With LDA, we obtain for wurtzite GaN co-doped with Zn (12.5% of cation sites) and W (4.17% of cation sites) (fully relaxed, one Ga40Zn6W2N48 SQS, lowest unconstrained polarization switching pathway found for 48 f.u.) (remark: not checked against measurements) a ferroelectric switching energy barrier of 105.3 meV per formula unit.
With r²SCAN, we obtain for HfO2 (polar orthorhombic, No. 29) doped with Ba and Mo on 3.12% and 3.12% of the cation sites respectively (fully relaxed, one Hf30BaMoO64 SQS, uniform shift-across (SA) switching path through Pbcm, O passing through the cation planes) (remark: not checked against measurements) a ferroelectric switching energy barrier of 159.3 meV per formula unit, a ΔE(reversed − initial), same dopant site occupancy of 2.7 meV per formula unit and a Psp (half the switching charge along c) of 70.5 μC/cm2.
Calculations on Pca2₁ ZrO2 with 6.25% In on cation sites, compensated by vacancies on 1.56% of O sites (film orientation (111), biaxial strain +2%, one Zr30In2O63 SQS, switching path: uniform, via tetragonal) with LDA (remark: not checked against measurements; probably an upper bound) yield a ferroelectric switching energy barrier of 19.5 meV per formula unit.
Calculations on wurtzite Al0.67Sc0.33N with Zn on 4.17% of the cation sites and O on 4.17% of the anion sites (fully relaxed, one Al30Sc16Zn2N46O2 SQS, lowest unconstrained polarization switching pathway found for 48 f.u.) with HSE06 on r²SCAN+rVV10 geometries (remark: not checked against measurements) yield a ferroelectric switching energy barrier of 62.1 meV per formula unit.